{"formula": "(101) face of α-cristobalite (SiO2) bearing 4.9 single silanol groups per square nanometre", "case": "ordered monolayer of the aminosilane C22H49NSi (O-H* + R-SiMe2(NMe2) → O-SiMe2R* + HNMe2, R = octadecyl), surface density 2.45 molecules per nm², 2 in each cell", "xc": "rev-vdW-DF2", "remark": "this kind of calculation missed its lab check; such tilts were far too large", "tail tilt ⟨θ⟩ from the surface normal [degrees]": 63.5}
{"formula": "β-Si3N4", "sg": "P63/m", "case": "C on N's site next to C on Si's site, charge -1, Cs symmetry, local vibrational mode: the only one found about its light atoms, shared by the defect's C and C", "xc": "r2SCAN", "remark": "further local modes may be missing", "Δω_harm (¹²C→¹³C at both defect C atoms) [cm-1]": -56.3}